Calculated properties

TiTeSe$_2$ in Pm, #6, +3.6% [100] uniaxial strain; HSE12s; computed band gap 0.0 eV